* BiPSe4 in Cm, No. 8: DFT (PBE) ⟨d⟩ from the P site to its 6 NNs 2.719 angstrom
* NbTaP2 in Cm, No. 8: DFT (PBE) ⟨d⟩ from the P site to its 6 NNs 2.580 angstrom